First-principles data

MoWTeSe3 (P-6m2, no. 187), evaluated at temperature T = 600 K by r²SCAN+rVV10 → median group velocity v_g of the heat carriers in the direction of maximum thermal conductivity 2.1 km/s, median lifetime of phonons carrying heat along the best-conducting direction 21 ps
PtSeS (P3m1), at 300 K by r²SCAN+rVV10 → median v_g of heat-carrying phonons along the direction of lowest κ 0.83 km/s, median τ_ph (heat carriers, lowest-κ direction) 57 ps